HSE06+SOC predicts that positive charge carriers (holes) in schiavinatoite (NbBO4) has a Seebeck coefficient at 600 K (doping 1e+18 per cm³) of 712 μV/K, a Seebeck coefficient at 600 K (doping 1e+19 per cm³) of 514 μV/K, a Seebeck coefficient at 600 K (doping 1e+20 per cm³) of 317 μV/K and a Seebeck coefficient at 600 K (doping 1e+21 per cm³) of 137 μV/K. r²SCAN predicts that GdOF (R-3m) has a rms displacement at 298 K (Gd, c) of 0.065 Å, a rms displacement at 298 K (Gd, perpendicular to c) of 0.064 Å, a rms displacement at 298 K (O, c) of 0.077 Å, a rms displacement at 298 K (O, perpendicular to c) of 0.075 Å, a rms displacement at 298 K (F, c) of 0.087 Å and a rms displacement at 298 K (F, perpendicular to c) of 0.091 Å. r²SCAN predicts that AgAuSe4 (P2/c) has a vibrational free energy (50 K) of 22 meV/atom, a vibrational free energy (100 K) of 16 meV/atom, a vibrational free energy (200 K) of -11 meV/atom, a vibrational free energy (298 K) of -49 meV/atom, a vibrational free energy (600 K) of -209 meV/atom and a vibrational free energy (1000 K) of -482 meV/atom. r²SCAN predicts that rhombohedral SnTaV3O12 (No. 161) has a largest Pockels coefficient of 8.22 pm/V, a largest n3r of 57.4 pm/V and a largest n3r over the permittivity along the field of 3.77 pm/V.